First-principles data

compound  space group  method  remark  net spin moment [μB per atom]
orthorhombic La(CN2)F  Cmcm  DFT (r2SCAN)  -  0.00
monoclinic ThONH  P21/m  DFT (r2SCAN)  -  0.00
Nd2CuO4-type La2PdO4  -  DFT (r2SCAN)  -  0.00
monoclinic Zn2As2O7  C2/m  hybrid DFT (HSE06)  -  0.00
monoclinic Lu8Bi7NbO32  C2  r2SCANh  -  0.00
pyrochlore Lu2Ti2O7  Fd-3m  r2SCAN+rVV10  -  0.00
InI  Cmcm  optB86b-vdW  -  0.00
tetragonal Mg3InV16O36  I4  r2SCAN+U  the magnetic order is undecided  0.02